Within mBJ, substitutional Se on the N site in willemite-II Si$_3$N$_4$ (1 in 16) is found to have a net spin moment of the cell of 1 μB and a largest spin moment on one atom of 0.039 μB. Substitutional I on the S site (site 3 of 3) in ordered PdSe$_{0.75}$S$_{1.25}$ (space group R3) (10% I) was studied in DFT-r2SCAN, where its density of states within about 0.4 eV of the Fermi level equals 0.563 states/eV per atom.